{"compound": "TiSi", "space_group": "Cmmm", "system": "(100) surface, 10.8 Å film", "method": "MACE-MPA-0 (machine-learned potential)", "γ_surf [J/m²]": 1.80}